First-principles data

Calculations on Ag2ZrF7 (C2/c) with PBE0 (remark: the magnetic order is undecided) yield a net magnetic moment μ of 0.1 μ_B/atom.